formula	space group	system	theory	remark	result
Bi2NiMnO6	C2/c	-	r2SCAN+U	-	ρ_calc 8.87 g/cm³; decomposition energy (negative if stable) 15 meV per atom
Cu3S2Se	Imm2, orthorhombic	spin-orbit: if heavy	r2SCAN	-	300 K resistivity of 8-nm-wide square nanowires from r2SCAN, corrected for spin-orbit interaction where applicable 29.3 μΩ·cm
Zn4Si10O23F2	P1	-	HSE06	-	theoretical direct band gap 5.87 eV
In2LiNaS2Se2	P-3m1, trigonal	-	r2SCAN+rVV10	-	volume 21.2 Å³ per atom
C2Hf4N5NaY2	R-3m, rhombohedral	-	PBEsol	-	shear modulus 111 GPa; Young's modulus E 271 GPa
AsCdSb	I2_12_12_1, orthorhombic	-	r2SCAN+rVV10	-	volume 27.6 Å³ per atom
C34Os9Sc27	Cm, monoclinic	-	r2SCAN+rVV10	-	maximum plasma energy ħω_p 3.29 eV; ratio of the highest to the intermediate plasma energy ħω_p 3.1
Zn2Ge3O8	P4332	-	r2SCAN	-	fraction of the positive contribution to thermal expansion canceled by modes with negative Grüneisen parameters at room temperature (r2SCAN) 2 %; r2SCAN full-QHA average linear CTE at room temperature 5.4 10⁻⁶/K
AgCuCdSiSe4	I-4	(103) surface	r2SCAN	-	surface energy 0.38 J m⁻²
Hg3Ta4O12	R3m	(0001) surface	r2SCAN	may be polar	surface energy 0.82 J m⁻²
CdCuDy	P-62m, hexagonal	-	r2SCAN	-	shear modulus 32 GPa; Young's modulus E 85 GPa
BeGeP2	Pmc2_1, orthorhombic	-	HSE06 with spin-orbit coupling where it matters, at 300 K	-	m*_DOS,h (HSE06) 0.47 m0
Ag3Ge15O26	Pm, monoclinic	wavelength: 555, thickness: 200	r2SCAN	-	smallest principal value of ħω_p 0.76 eV; ratio of the second-largest to the largest principal plasma energy 0.73; reflectivity R(λ = 555 nm) 18 %; plasmonic FOM (−Re ε/Im ε) at 555 nm 0.00; CIE L* 51; a* 6
FeMnSi2(11-1) surface	P2_1, monoclinic	-	r2SCAN	-	surface energy 2.01 J m⁻²
AgNaSb2	P2_12_12_1, orthorhombic	-	HSE06	-	theoretical direct band gap 0.86 eV; ρ_calc 5.56 g/cm³; decomposition energy (negative if stable) -18 meV per atom
Ge2InNaSn3	P2_12_12, orthorhombic	-	r2SCAN	-	ρ_calc 5.12 g/cm³; decomposition energy (negative if stable) 64 meV per atom; E_coh 3.06 eV per atom
LaBi2Te4I	P3m1	-	HSE06 with spin-orbit coupling	-	αR (CBM, HSE06) 3.62 eV Å; overall weight of one spin axis in the CB-edge spin texture with the HSE06 hybrid functional 50 %; offset of the smallest direct gap above the band gap from the HSE06 hybrid functional with spin-orbit interaction 0.00 eV; overall single-axis fraction of the VBM spin texture (HSE06) 50 %; valence-band-edge valley splitting calculated with HSE06 0.000 meV
CuZn2GaS4	P2221	-	r2SCAN	-	ρ_calc 4.27 g/cm³; decomposition energy (negative if stable) 4 meV per atom; E_coh 3.52 eV per atom
Hf2In6Li6Ni8Pb2TiZr5	Cm, monoclinic	-	HSE06	-	maximum local magnetic moment 0.77 μ_B; saturation magnetisation μ_0M_s 0.01 T
Ba3Nb5O26Si4Ta	Cm, monoclinic	-	r2SCAN	-	volume 14.1 Å³ per atom
Bi2O7Y6	P-4m2, tetragonal	-	r2SCAN, from the optical spectrum	-	intraband plasma frequency 4.12 eV
Cu2Ge2O7Sr	Pnma, orthorhombic	-	r2SCAN+U	-	maximum local magnetic moment 0.68 μ_B; saturation magnetisation μ_0M_s 0.00 T; energy of the lowest non-ferromagnetic order relative to the ferromagnetic state -34.9 meV per magnetic atom
CsTa3Te3	P6_3/m, hexagonal	-	r2SCAN	-	ΔHf -0.52 eV per atom
Ti4SiC3	P63/mmc	-	PBEsol	-	volume 11.3 Å³ per atom
AlC2P	I-42d	temperature: 300, grain: 20	r2SCAN	-	highest principal lattice thermal conductivity (LTC) at room temperature from an r2SCAN phonon BTE calculation 239.89 W/(m K); r2SCAN-BTE orientationally averaged lattice thermal conductivity at room temperature in the isotopically pure limit 233.87 W/(m K); 4-phonon to total scattering rate ratio for heat-carrying modes (phonon BTE, r2SCAN, 300 K) 1.0 %; Λ50 at room temperature (phonon BTE, r2SCAN) 348.8 nm; phononic thermal conductivity κph parallel to the crystallographic a axis at room temperature from the BTE at the r2SCAN level 239.89 W/(m K); BTE-calculated b-direction phonon thermal conductivity κph at room temperature in r2SCAN 239.89 W/(m K)
Er2HfSeS4	Pnma	-	HSE06	4f levels left out	theoretical VBM–CBM gap 1.84 eV
B9BeNbTiZr3	P3m1, trigonal	-	r2SCAN	-	ΔHf -0.96 eV per atom
N36Sc17Ti18	C2/m, monoclinic	-	r2SCAN	-	photon-energy span of the hyperbolic band 0.00 eV; CIE 1976 a,b chroma 12; CIE L* 51; a* -10; CIE b* -5; smallest principal value of ħω_p 3.78 eV
CaCuNi2Zn2	Cmmm, orthorhombic	-	r2SCAN	-	electrical resistivity of a square nanowire 8 nm wide at room temperature (r2SCAN) 14.5 μΩ·cm
PbS2(10-1) surface	C2/c, monoclinic	-	r2SCAN+rVV10	-	E_vac − E_VBM 5.25 eV
O6SnTeZn	P4_2nm, tetragonal	-	r2SCAN	-	high-frequency dielectric constant ε∞ (r2SCAN) 4.19
Ga2MgN2	R-3m, rhombohedral	-	r2SCAN with the gap of HSE06, with independent particles	-	k_film(193 nm) 1.83; n (film, λ = 193 nm) 2.69